DFT results

crystal, space group, theory, theoretical bandgap [eV], lab value
1T-hafnium(IV) selenide, -, HSEsol, 1.09, "band gap = 1.13 eV (CdI2 type, indirect, optical absorption)"
Na2AgRbSeS, #44, DFT-HSE06, 1.49, -
SnCd4Se5, #139, HISS, 0.00, -
ordered Rb0.5Na0.5TlBr0.5Cl1.5, #6, LAK, 3.68, -